{"compound": "KCmGeS4", "space_group": "P21", "method": "HSE06", "calculated E_g [eV]": 3.43}
{"compound": "BaPdZn", "space_group": "P63/mmc", "method": "r2SCAN", "remark": "metallic, and in good metals electrons carry most of the heat", "B/G": 2.74, "v_l [km s⁻¹]": 3.32, "shear sound velocity [km s⁻¹]": 1.64, "Debye velocity [km s⁻¹]": 1.85, "θ_D [K]": 184, "minimum lattice contribution to the thermal conductivity [W m-1 K-1]": 0.41}
{"compound": "Ag3In2GaSe6", "space_group": "#5", "method": "r2SCAN+rVV10", "incompressibility [GPa]": 55}
{"compound": "La2YCu6", "space_group": "#191", "method": "r2SCAN", "hyperbolic bandwidth [eV]": 0.00, "mean interband ε″ (800–2500 nm)": 45}